When Rb₃Zn₄As₄I (P4/mmm, no. 123) is calculated with DFT-r2SCAN, the theoretical density is 4.86 g cm⁻³, the formation energy with respect to competing phases is 36 meV/atom, the cohesion energy is 2.36 eV per atom and the density of states at the Fermi level is 0.24 per eV per atom.